We ran r2SCAN on the W_Si defect in cubic calcium metasilicate perovskite (No. 221) (1-in-8 replacement) (remark: doubtful: differences from other cells or methods may come from unequal k-meshes, smearings or other settings) and found that its largest single-site spin moment (m_max) is 0.998 μ_B. We ran HSE06 on RbCrCl3 (C2/c) (remark: not the ground state) and found that its largest single-site spin moment (m_max) is 3.603 μ_B.